Relaxed structures from a DFT study of the reaction O-GaMe2* + N2O → O-GaMe(OMe)* + N2 (oxidant's insertion; following O-H* + GaMe3 → O-GaMe2* + CH4; the grafted Ga is bonded to one O and one OH of the surface) on α-cristobalite SiO2(101) with 4.9 single silanols per nm²

They can include metastable forms, forms that only their symmetry keeps from distorting, and reference structures, such as a clean host or a free molecule. Many lattices were held, and may come from another functional. Learned potentials proposed many of the starting structures, and made any amorphous part.

A slab (2 C, 1 Ga, 21 H, 65 O and 32 Si atoms), relaxed in r2SCAN+rVV10 with the first 40 atoms held:
121
Lattice="12.8567 0 0 -2.0524 12.6918 0 0 0 25" pbc="T T F"
H 7.08 2.814 6
H 3.353 5.987 6
H -0.375 9.16 6
H 8.755 12.333 6
H 1.73 0.184 6.474
H 10.859 3.357 6.474
H 7.132 6.53 6.474
H 3.405 9.703 6.474
O 5.86 1.102 7.332
O 2.133 4.275 7.332
O 11.262 7.448 7.332
O 7.535 10.621 7.332
Si 6.589 2.542 7.355
Si 2.862 5.715 7.355
Si -0.866 8.888 7.355
Si 8.264 12.061 7.355
Si 2.254 0.295 7.843
O 9.267 0.518 7.774
Si 11.383 3.467 7.843
O 5.539 3.691 7.774
Si 7.656 6.64 7.843
O 1.812 6.864 7.774
Si 3.929 9.813 7.843
O 10.941 10.037 7.774
O 0 2.816 7.898
O 9.129 5.989 7.898
O 5.402 9.162 7.898
O 1.675 12.335 7.898
Si 5.232 0.017 8.345
O 2.383 1.84 8.29
Si 1.505 3.19 8.345
O 11.512 5.013 8.29
Si 10.634 6.363 8.345
O 7.785 8.186 8.29
Si 6.907 9.536 8.345
O 4.058 11.358 8.29
O 7.806 2.577 8.414
O 4.078 5.75 8.414
O 0.351 8.923 8.414
O 9.481 12.096 8.414
Si 1.647 8.065 8.849
Si 9.105 1.719 8.852
O 10.408 2.673 8.867
Si 5.377 4.895 8.862
O 6.685 5.843 8.865
O 2.955 9.015 8.868
Si 10.782 11.239 8.851
O -0.774 12.197 8.863
O 5.276 0.649 9.829
O 1.538 3.831 9.824
O 10.629 6.991 9.833
O 6.965 10.151 9.832
O 1.398 7.491 10.336
O 8.907 1.14 10.351
O 5.167 4.373 10.38
O 10.598 10.673 10.351
O 0.047 2.168 11.202
O 5.514 8.436 11.215
O 1.741 11.653 11.193
Si 4.576 0.372 11.251
Si 0.851 3.576 11.255
O 9.191 5.333 11.283
Si 9.973 6.755 11.288
Si 6.292 9.854 11.261
O 5.247 11.066 11.55
O 3.575 1.589 11.586
O -0.16 4.785 11.591
O 8.967 7.969 11.642
Si 9.381 1.345 11.887
Si 5.619 4.553 11.931
Si 1.897 7.689 11.861
Si 11.078 10.893 11.883
O 3.365 7.048 12.03
O 10.857 0.75 12.136
O 7.092 3.933 12.143
O -0.317 10.266 12.135
O 9.449 2.901 12.292
O 2.038 9.246 12.26
O -1.655 12.464 12.253
O 5.74 0.356 12.395
Si 12.405 1.139 12.357
O 2 3.556 12.395
Si 8.638 4.297 12.409
O 5.709 6.097 12.404
O 11.15 6.765 12.397
Si 4.879 7.49 12.385
O 7.409 9.902 12.427
Si 1.235 10.65 12.383
Si 3.326 2.696 12.745
Si -0.393 5.896 12.75
Si 5.03 12.204 12.662
O 8.34 0.502 12.817
O 4.577 3.711 12.849
O 0.872 6.902 12.838
Si 8.779 9.1 12.798
O 10.008 10.146 12.828
O -0.231 1.853 13.81
O 5.022 8.315 13.767
O 1.538 11.377 13.783
O 8.808 4.95 13.885
O 3.003 1.92 14.143
H 5.16 10.498 14.12
O 4.723 11.372 14.086
H 3.232 0.979 14.167
H 0.672 1.806 14.158
H -0.455 4.226 14.241
H 9.709 5.097 14.203
O -0.704 5.156 14.166
O 8.697 8.457 14.276
H 4.236 8.594 14.335
H 8.114 7.704 14.411
Ga 2.866 11.154 15.044
H 1.182 8.742 15.057
O 3.185 9.351 15.228
H 2.362 7.472 15.408
C 2.097 8.513 15.616
H 5.133 0.795 15.971
C 2.901 12.508 16.422
H 1.892 8.609 16.689
H 1.947 12.544 16.95
H 3.696 12.303 17.14

A slab (2 C, 1 Ga, 21 H, 65 O and 32 Si atoms), relaxed in r2SCAN+rVV10 with the first 40 atoms held:
121
Lattice="12.8567 0 0 -2.0524 12.6918 0 0 0 25" pbc="T T F"
H 7.08 2.814 6
H 3.353 5.987 6
H -0.375 9.16 6
H 8.755 12.333 6
H 1.73 0.184 6.474
H 10.859 3.357 6.474
H 7.132 6.53 6.474
H 3.405 9.703 6.474
O 5.86 1.102 7.332
O 2.133 4.275 7.332
O 11.262 7.448 7.332
O 7.535 10.621 7.332
Si 6.589 2.542 7.355
Si 2.862 5.715 7.355
Si -0.866 8.888 7.355
Si 8.264 12.061 7.355
Si 2.254 0.294 7.843
O 9.266 0.518 7.774
Si 11.383 3.467 7.843
O 5.539 3.691 7.774
Si 7.656 6.64 7.843
O 1.812 6.864 7.774
Si 3.929 9.813 7.843
O 10.942 10.037 7.774
O 0 2.816 7.898
O 9.129 5.989 7.898
O 5.402 9.162 7.898
O 1.675 12.335 7.898
Si 5.232 0.017 8.345
O 2.383 1.84 8.29
Si 1.505 3.19 8.345
O 11.512 5.013 8.29
Si 10.634 6.363 8.345
O 7.785 8.186 8.29
Si 6.907 9.536 8.345
O 4.058 11.358 8.29
O 7.806 2.577 8.414
O 4.078 5.75 8.414
O 0.351 8.923 8.414
O 9.48 12.096 8.414
Si 9.108 1.719 8.856
O 10.408 2.676 8.867
Si 5.379 4.894 8.856
O 6.681 5.85 8.865
Si 1.651 8.065 8.853
O 2.955 9.021 8.866
Si 10.78 11.237 8.854
O -0.775 12.194 8.866
O 5.22 0.665 9.824
O 1.519 3.841 9.818
O 10.651 7.007 9.824
O 6.946 10.186 9.819
O 1.461 7.48 10.346
O 10.574 10.649 10.344
O 8.933 1.143 10.362
O 5.195 4.34 10.364
O 9.182 5.359 11.246
O 5.451 8.532 11.208
Si 6.255 9.936 11.244
Si 4.533 0.455 11.271
O 0.054 2.198 11.251
Si 0.842 3.616 11.26
Si 9.97 6.775 11.262
O 1.697 11.734 11.273
O 3.562 1.689 11.624
O -0.179 4.833 11.571
O 8.951 7.988 11.586
O 5.233 11.152 11.556
Si 9.403 1.369 11.899
Si 5.648 4.563 11.905
Si 1.919 7.728 11.881
Si 11.063 10.869 11.875
O -0.334 10.24 12.115
O 10.87 0.777 12.192
O 7.119 3.955 12.175
O 3.392 7.117 12.152
O 2.05 9.294 12.224
O -1.674 12.441 12.22
O 9.483 2.934 12.273
O 5.774 6.135 12.278
O 5.743 0.469 12.363
Si 12.433 1.138 12.392
O 1.996 3.664 12.386
Si 8.669 4.324 12.392
O 11.123 6.802 12.398
Si 4.935 7.508 12.365
O 7.392 9.965 12.394
Si 1.203 10.669 12.413
Si -0.402 5.943 12.732
Si 8.726 9.107 12.738
Si 5.002 12.296 12.665
O 8.338 0.562 12.836
Si 3.31 2.802 12.792
O 0.863 6.946 12.83
O 9.991 10.106 12.829
O 4.591 3.8 12.854
O 5.177 8.252 13.808
O -0.141 1.788 13.856
O 8.925 5.002 13.853
O 1.441 11.287 13.857
O -0.752 5.211 14.147
H 6.084 8.181 14.146
O 4.635 11.495 14.089
H 0.786 1.769 14.152
O 2.942 2.14 14.208
H 9.843 4.973 14.163
O 8.362 8.383 14.153
H 4.987 10.591 14.157
H -0.306 4.378 14.344
H 8.766 7.525 14.332
H 3.611 1.538 14.663
Ga 2.729 11.54 15.108
O 4.701 0.652 15.357
H 6.673 1.316 15.543
H 3.395 9.26 15.942
C 5.71 1.351 16.069
H 5.411 2.399 16.159
C 3.127 10.195 16.438
H 5.85 0.945 17.078
H 2.251 10.014 17.062
H 3.954 10.507 17.077

A slab (2 C, 1 Ga, 21 H, 65 O and 32 Si atoms), relaxed in r2SCAN+rVV10 with the first 40 atoms held:
121
Lattice="12.8567 0 0 -2.0524 12.6918 0 0 0 25" pbc="T T F"
H 7.08 2.814 6
H 3.353 5.987 6
H -0.375 9.16 6
H 8.755 12.333 6
H 1.73 0.184 6.474
H 10.859 3.357 6.474
H 7.132 6.53 6.474
H 3.405 9.703 6.474
O 5.86 1.102 7.332
O 2.133 4.275 7.332
O 11.262 7.448 7.332
O 7.535 10.621 7.332
Si 6.589 2.542 7.355
Si 2.862 5.715 7.355
Si -0.866 8.888 7.355
Si 8.264 12.061 7.355
Si 2.254 0.295 7.843
O 9.267 0.518 7.774
Si 11.383 3.467 7.843
O 5.539 3.691 7.774
Si 7.656 6.64 7.843
O 1.812 6.864 7.774
Si 3.929 9.813 7.843
O 10.941 10.037 7.774
O 0 2.816 7.898
O 9.129 5.989 7.898
O 5.402 9.162 7.898
O 1.675 12.335 7.898
Si 5.232 0.017 8.345
O 2.383 1.84 8.29
Si 1.505 3.19 8.345
O 11.512 5.013 8.29
Si 10.634 6.363 8.345
O 7.785 8.186 8.29
Si 6.907 9.536 8.345
O 4.058 11.358 8.29
O 7.806 2.577 8.414
O 4.078 5.75 8.414
O 0.351 8.923 8.414
O 9.481 12.096 8.414
Si 9.107 1.719 8.855
O 10.408 2.676 8.866
Si 5.379 4.894 8.855
O 6.682 5.849 8.865
Si 1.651 8.065 8.852
O 2.955 9.021 8.866
Si 10.78 11.237 8.854
O -0.775 12.193 8.865
O 5.219 0.657 9.828
O 1.519 3.84 9.818
O 10.653 7.006 9.823
O 6.945 10.183 9.82
O 1.459 7.477 10.344
O 10.574 10.652 10.345
O 8.931 1.149 10.363
O 5.192 4.341 10.363
O 0.066 2.181 11.243
O 9.185 5.348 11.236
O 5.45 8.525 11.207
Si 6.254 9.929 11.245
Si 4.534 0.446 11.276
Si 0.843 3.604 11.259
Si 9.971 6.766 11.259
O 1.7 11.724 11.281
O 3.562 1.68 11.626
O -0.185 4.813 11.572
O 8.947 7.974 11.584
O 5.232 11.145 11.558
Si 9.403 1.368 11.9
Si 5.646 4.56 11.905
Si 1.916 7.717 11.881
Si 11.06 10.861 11.879
O 3.39 7.109 12.148
O -0.336 10.233 12.116
O 10.871 0.777 12.187
O 7.117 3.951 12.169
O 2.045 9.283 12.229
O -1.679 12.43 12.237
O 9.48 2.932 12.286
O 5.773 6.131 12.285
O 5.744 0.463 12.369
Si 12.435 1.132 12.391
O 1.997 3.655 12.385
Si 8.667 4.322 12.388
O 11.122 6.79 12.396
Si 4.932 7.503 12.365
O 7.391 9.954 12.395
Si 1.201 10.658 12.419
Si -0.405 5.927 12.732
Si 8.723 9.092 12.738
Si 5.005 12.289 12.667
O 8.341 0.555 12.834
Si 3.311 2.794 12.793
O 0.861 6.929 12.825
O 9.988 10.092 12.827
O 4.592 3.792 12.853
O -0.142 1.799 13.849
O 8.915 5.019 13.843
O 5.171 8.253 13.806
O 1.438 11.272 13.865
O -0.753 5.195 14.146
H 6.076 8.179 14.148
O 4.642 11.489 14.092
H 0.782 1.775 14.151
O 2.943 2.131 14.209
H 9.829 4.982 14.163
O 8.363 8.361 14.151
H 4.989 10.582 14.155
H -0.332 4.345 14.324
H 8.728 7.479 14.297
H 3.609 1.527 14.665
H 6.446 1.732 15.071
Ga 2.733 11.528 15.11
O 4.7 0.639 15.371
C 5.802 1.371 15.884
H 3.465 9.264 15.928
H 5.43 2.24 16.435
C 3.134 10.176 16.43
H 6.413 0.768 16.566
H 2.238 9.944 17.009
H 3.917 10.508 17.114
